hybrid DFT (HSE06) gives the Va_P-Va_In complex in zinc-blende InP (F4̄3m, no. 216) (charge +1, spin 1/2, about Cs symmetry, nucleus: P with 3 In at 2.55 to 2.56 Å, with the most spin) (remark: the isotropic part lacks core polarization) a smallest-magnitude principal value of the ³¹P hyperfine tensor of 53.3 MHz, an intermediate-magnitude principal value of the ³¹P hyperfine tensor of 54.9 MHz and a strongest principal phosphorus-31 hyperfine coupling of 756 MHz. hybrid DFT (HSE06) gives the point defect Va_P in zinc-blende GaP (charge 0, spin 1/2, about Cs symmetry, nucleus: P with 4 Ga at 2.35 to 2.39 Å, 4.54 Å from the atom with the most spin, mean of 2 alike) (remark: this charge is never the stable one; the isotropic part lacks core polarization) a smallest-magnitude principal value of the ³¹P hyperfine tensor of 51.7 MHz, an intermediate-magnitude principal value of the ³¹P hyperfine tensor of 52.5 MHz and a strongest principal phosphorus-31 hyperfine coupling of 79.2 MHz.